{"formula": "ZnGeSb₂", "sg": "P2₁/m", "xc": "r²SCAN+rVV10", "formation energy per atom [eV atom⁻¹]": 0.01}
{"formula": "Zn₃CuO₃", "sg": "Cm", "xc": "r²SCAN", "formation energy per atom [eV atom⁻¹]": -1.35}
{"formula": "GaMn₅N₂", "sg": "Cmcm", "xc": "r²SCAN", "frozen-geometry energy gain of ferromagnetic over antiparallel order [meV per magnetic atom]": -147.0, "change in ferromagnetic stabilization energy per 1% increase in volume [meV per magnetic atom]": -6.97, "ferromagnetic moment size normalised to that in the antiparallel configuration": 0.94}
{"formula": "TiCa₂GeO₆", "sg": "P2₁/c", "xc": "r²SCAN", "computed band gap [eV]": 3.61}
{"formula": "α-Cr₂SrO₄", "xc": "r²SCAN", "bulk modulus [GPa]": 134}
{"formula": "AgFeO(SeO3)", "sg": "P-1", "xc": "r²SCAN+U+rVV10", "maximum local magnetic moment [Bohr magnetons]": 3.92, "magnetic polarization J [T]": 0.00}
{"formula": "Ni₂Sr₃H₉", "sg": "P-3m1", "xc": "r²SCAN", "formation energy per atom [eV atom⁻¹]": -0.51}
{"formula": "NaAgSn₂F₁₀·2H₂O (211)", "sg": "C2/m", "xc": "r²SCAN", "surface formation energy [J/m²]": 0.21}
{"formula": "Ir₂CaO₅", "sg": "Pnma", "xc": "r²SCAN", "formation energy per atom [eV atom⁻¹]": -1.42}
{"formula": "BiNi2TiO6", "sg": "P31c", "xc": "r²SCAN+U+rVV10", "computed band gap [eV]": 1.72}
{"formula": "ZnPt₂Sc", "sg": "Fm-3m", "xc": "r²SCAN", "volume [Å³ per atom]": 15.8}
{"formula": "Zn₄As₂Se", "sg": "C2", "xc": "r²SCAN+rVV10", "formation energy per atom [eV atom⁻¹]": -0.35}
{"formula": "HfNa₂S₃", "sg": "Fddd", "xc": "HSE06", "net magnetic moment μ [μB/atom]": 0.00}
{"formula": "GdY3RuI5", "sg": "P1", "xc": "r²SCAN", "shear modulus [GPa]": 13, "E [GPa]": 32}
{"formula": "Cu₃CaO₄", "sg": "P4/mmm", "xc": "r²SCAN+U+rVV10", "net magnetic moment μ [μB/atom]": 0.00}
{"formula": "Fe₂SBr₂", "sg": "Pc", "xc": "r²SCAN+rVV10", "calculated density [g/cm³]": 4.50, "formation energy with respect to competing phases [meV/atom]": 123, "cohesive energy of the solid [eV atom⁻¹]": 3.69}
{"formula": "Pd₃FeHfSc₃Sb₄", "sg": "R3m", "xc": "r²SCAN+rVV10", "bulk modulus [GPa]": 115}
{"formula": "OsTh₃H₄O₄", "sg": "P4/mmm", "xc": "the RPA on the volume (on r²SCAN's orbitals)", "RPA equilibrium volume [Å³ per atom]": 11.92}
{"formula": "In₂CoLa₆ (001)", "sg": "I4/mmm", "case": "no spin", "xc": "r²SCAN", "surface formation energy [J/m²]": 0.59}
{"formula": "Zn₃Cu₈Ti₅", "sg": "Pm-3m", "xc": "r²SCAN", "net magnetic moment μ [μB/atom]": 0.21}
{"formula": "Mn2CrTe3", "sg": "Ibam", "xc": "HSE06", "computed lowest direct bandgap [eV]": 2.35}
{"formula": "Nb₂TiO₆", "sg": "P321", "xc": "r²SCAN", "calculated density [g/cm³]": 5.42, "formation energy with respect to competing phases [meV/atom]": 49, "cohesive energy of the solid [eV atom⁻¹]": 6.77, "DOS at the Fermi level [per eV per atom]": 0.40}
{"formula": "MnHfN2", "sg": "Pna21", "xc": "r²SCAN", "magnetisation with non-collinear order allowed [T]": 0.00, "net magnetic moment per magnetic atom with unconstrained spin directions [Bohr magnetons]": 0.00}
{"formula": "Ni₉S₈", "sg": "Fm-3m", "xc": "r²SCAN", "calculated density [g/cm³]": 5.20, "formation energy with respect to competing phases [meV/atom]": 26, "cohesive energy of the solid [eV atom⁻¹]": 4.30, "DOS at the Fermi level [per eV per atom]": 0.74, "observed": "Ni9S8 (godlevskite, C222): density = 5.273 g/cm³ (calculated from X-ray cell)"}
{"formula": "BiNb₆Sb", "sg": "F4₁32", "xc": "r²SCAN", "formation energy per atom [eV atom⁻¹]": -0.21}
{"formula": "V₂KI₆", "sg": "C2/m", "xc": "r²SCAN+U+rVV10", "remark": "not an altermagnet", "degree of spin polarisation of a current flowing in the best direction [%]": 0.00, "maximum altermagnetic splitting ΔE_max [eV]": 0.00, "average altermagnetic (AM) splitting of opposite-spin bands [eV]": 0.000}
{"formula": "Mo7Si3", "sg": "I-4m2", "xc": "r²SCAN", "volume [Å³ per atom]": 14.4}
{"formula": "Os₅Mn₄Tc", "sg": "P4/mmm", "xc": "r²SCAN", "net magnetic moment μ [μB/atom]": 0.00}
{"formula": "Pd₁₇La₂", "sg": "R-3m", "case": "double counting: fixed, bands: pbesol, kelvin: 600", "xc": "PBEsol+DMFT at 600 K with a fixed double counting, paramagnetic", "DMFT gap in the paramagnetic phase [eV]": 0.0, "mass renormalisation factor within DMFT": 1.10, "Sommerfeld constant per formula unit calculated within DMFT [mJ/(mol K²)]": 60.3, "largest long-lived local moment of the paramagnet along a single axis from dynamical mean-field theory [Bohr magnetons]": 0.10, "largest instantaneous local magnetic moment along one axis from DMFT [Bohr magnetons]": 0.74}
{"formula": "Mo3CrC3", "sg": "Pmm2", "xc": "r²SCAN", "volume [Å³ per atom]": 10.7}
{"formula": "RbTlFeCrVO₉P", "sg": "C2/m", "xc": "r²SCAN", "calculated density [g/cm³]": 4.69, "formation energy with respect to competing phases [meV/atom]": 24, "cohesive energy of the solid [eV atom⁻¹]": 5.18}
{"formula": "Ca4Pd3RhF16", "sg": "P-1", "xc": "HSE06", "net magnetic moment μ [μB/atom]": 0.00}